Computed values

At the SG4 level, TiTaNb6 (Amm2) shows a volume of 17.4 Å³/atom.
According to DFT (PBEsol), VMoWC₃ (P6̄, hexagonal) has an elastic constant C33 of 871.3 GPa, an elastic constant C44 of 231.9 GPa, a Poisson's ratio (Hill average) of 0.240, a longitudinal speed of sound in a polycrystal of 7.948 km/s, a transverse speed of sound in a polycrystal of 4.646 km/s and an elastic Debye temperature of 716.1 K.
At the DD-r²SCANH level, PbSrNa₂Cl₆ (R3, rhombohedral) shows a computed smallest direct gap of 6.988 eV.
According to SevenNet-l3i5 (machine-learned potential), NbTiC (I4₁md, tetragonal) has a volume of 13.8 Å³/atom.